First-principles data

formula	case	functional	remark	Ga-for-Co substitutional energy with μ(Ga) = E(GaH3, gas) − (3/2)E(H2, gas) and μ(Co) = E(FM bulk Co) per atom [eV]	energy change on moving the impurity to this site from an equivalent site 3.8 Å below the surface [eV]
Ga in place of one Co atom 0.7 Å below the Si-terminated CoSi2(111) surface	Ga relaxes off the site	r2SCAN+rVV10 on rescaled rev-vdW-DF2 geometries	the same calculation in rev-vdW-DF2 missed its lab check on pure metals; the thin clean slab is slightly more stable with its upper planes slid	-0.72	-1.27